Calculated properties

WSi2 (I4/mmm), He trapped at a vacancy of Si | RPBE on rescaled r2SCAN geometries (remark: not checked against measurements) | log10 of the vacancies per host atom needed to trap half of the He (100 °C): -49.3 | log10 of the vacancies per host atom needed to trap half of the He (400 °C): -27.6 | log10 of the vacancies per host atom needed to trap half of the He (800 °C): -17.6
hexagonal WC (P-6m2), bound He–vacancy pair, with the vacancy on the C site, | r²SCAN (remark: not checked against measurements) | log10 of the vacancies per host atom needed to trap half of the He (100 °C): -20.5 | log10 of the vacancies per host atom needed to trap half of the He (400 °C): -12.0 | log10 of the vacancies per host atom needed to trap half of the He (800 °C): -8.0
orthorhombic MoN (Pnma), bound He–vacancy pair, with the vacancy on the N site, | r2SCAN+rVV10 on rescaled r2SCAN geometries (remark: not checked against measurements) | log10 of the vacancies per host atom needed to trap half of the He (100 °C): -11.1 | log10 of the vacancies per host atom needed to trap half of the He (400 °C): -6.6 | log10 of the vacancies per host atom needed to trap half of the He (800 °C): -4.6